With DFT (PBE), we obtain for Au2BiSbSe4 (No. 9) a hole eff. mass (directional harmonic avg.) of 1.475 m₀.

With PW91, we obtain for CdSn3O4 (No. 8) (on the lattice of CdZn3O4) (remark: doubtful: the gap is so narrow that the bands may be inverted) a hole eff. mass (directional harmonic avg.) of 0.808 m₀.

Calculations on LiSbS3 (No. 161) with PET-OMAD-S (machine-learned potential) yield a Hill-averaged shear modulus G_H of 25.09 GPa, a Hill Young's modulus E_H of 64.35 GPa, an elastic stiffness coefficient c11 of 76.21 GPa, an elastic stiffness coefficient c12 of 24.79 GPa, an elastic stiffness coefficient c13 of 38.93 GPa and an elastic stiffness coefficient c33 of 92.36 GPa.

With rev-vdW-DF2, we obtain for Mo3VSe4Te4 (No. 8) (+1% uniaxial strain along [100]) a mean atomic volume of 22.8 Å³ per atom.

Calculations on GeSc2Se2Te2 (No. 119) (+1.5% uniaxial strain along [100]) with DFT (PBE) (remark: doubtful: the gap is so narrow that the bands may be inverted) yield a CBM effective mass of 0.33 m₀.

With DFT (PBEsol), we obtain for LiNbO3-type LiTaO3 (-1% uniaxial strain along [11-20]) a strain energy of 0.792 meV per atom and an axial stress under uniaxial loading (tensile positive) of -2.031 GPa.

With PET-OMat-S (machine-learned potential), we obtain for TaW2N3 (No. 139) an elastic stiffness coefficient c44 of 21.91 GPa and a Poisson's ratio (Voigt–Reuss–Hill average) of 0.369.

With DFT (PBEsol), we obtain for Li2TaNbO6 (R-3) (at 4 GPa) a mean atomic volume of 10.3 Å³ per atom.

Calculations on Al5P2As3 (No. 160) with GFN1-xTB (tight binding) (remark: without LO-TO splitting) yield a highest Γ-point phonon frequency of 429 cm⁻¹.

With PBE+U, we obtain for CaCr3Co4O12 (No. 204) a largest single-site spin moment (m_max) of 3.010 μ_B.

With DFT (PBE), we obtain for Cd6HgTe7 (R3m) a unit-cell edge length a of 4.693 Å, a unit cell dimension c of 80.38 Å, a volumetric mass density of 5.746 g cm⁻³, a mean nearest-neighbor separation of 2.871 Å, a shortest Te–X distance (X in the first shell) of 2.870 Å and a largest Te–ligand distance in the first coordination shell of 2.884 Å.

Calculations on InAlN2 (P3m1) (P3m1 order with 12% unlike pairs) with hybrid DFT (HSE06) (remark: doubtful: it includes the strain energy of another functional's geometry) yield an energy per atom referenced to the P3m1-ordered phase with 25% unlike pairs of 0.092 meV per atom.